Calculated properties

1. (Sc, Nb) co-doped SrTiO<sub>3</sub> perovskite (1 Sc and 1 Nb on Ti sites per 4 f.u.), lowest-energy configuration found, zero stress, space group P1, pseudocubic axes with a ≤ b ≤ c: r2SCAN+rVV10 (remark: not checked against measurements) lattice constant a 3.945 Å, lattice constant b 3.945 Å, lattice constant c 3.988 Å, volume per formula unit 62.06 Å³, mean bond angle at the anions that join octahedra 168.1 degrees, largest deviation of a cell angle from 90° 0.1 degrees
2. GaN:Gd (16.7 cat%), layered hexagonal structure with the layers fixed flat, fully relaxed Ga<sub>40</sub>Gd<sub>8</sub>N<sub>48</sub> supercell, one special quasi-random structure: r2SCAN+rVV10 (remark: not checked against measurements) lattice constant a 3.423 Å, lattice constant c 4.801 Å